crystal & system & theory & remark & electron affinity (from the bulk band edge, mean of both faces) [eV] \\
\hline
t-HfO$_{2}$ (101) slab in vacuum (P42/nmc, 6 cation layers) & Miller indices referred to a 3.6 × 3.6 × 5.2 Å cell, clean surface & one-shot HSE06 on r2SCAN+rVV10 orbitals and geometries & not checked against measurements; the k-mesh can miss a band edge & 2.01 \\
M-phase (P21/c) ZrO$_{2}$ (001) film with 5 layers of metal ions and vacuum on both sides & uncovered surfaces & r2SCAN+rVV10 & not checked against measurements; the k-mesh can miss a band edge & 3.48 \\
M-phase (P21/c) Hf$_{0.5}$Zr$_{0.5}$O$_{2}$ (100) film with 12 layers of metal ions and vacuum on both sides & alternating Hf and Zr planes, bare surfaces & one-shot HSE06 on r2SCAN+rVV10 orbitals and geometries & not checked against measurements; the k-mesh can miss a band edge & 3.09 \\